DFT results

Hf3CS3 [P21/m] by r2SCAN+rVV10 -> density ρ 8.76 g/cm^3, decomposition energy (negative if stable) 9 meV per atom, cohesive energy 6.93 eV/atom, total density of states (TDOS) at EF 0.19 per eV per atom